Formula & Symmetry & System & Functional & Remark & Result \\
\hline
hexagonal tantalum(III) nitride (TaN) & P-62m, #189 & decohesion between adjacent (0001) planes, ε-phase structure, cut dividing one atomic plane's atoms between the two faces, terminations N versus mixed Ta/N & r2SCAN meta-GGA & r2SCAN probably overstates the clean faces' magnetism; this cut was chosen for its relaxed work, and a flat one may break fewer bonds & unrelaxed separation energy at an opening displacement of 0.15 Å 0.289 J m⁻²; unrelaxed separation energy at an opening displacement of 0.3 Å 0.991 J m⁻²; unrelaxed separation energy at an opening displacement of 0.45 Å 1.896 J m⁻²; unrelaxed separation energy at an opening displacement of 0.53 Å 2.410 J m⁻²; unrelaxed separation energy at an opening displacement of 0.6 Å 2.861 J m⁻²; unrelaxed separation energy at an opening displacement of 0.8 Å 4.053 J m⁻² \\
cubic iridium (Ir) & Fm-3m, #225 & decohesion at a (111) layer of magnesium atoms substituting for iridium, 3.91 Mg atoms/nm² (1 per 4 primitive surface cells), charge-neutral supercell, cleaved between atomic layers 2.22 Å apart & r2SCAN meta-GGA & - & unrelaxed W$_{sep}$ at large separation 5.114 J m⁻² \\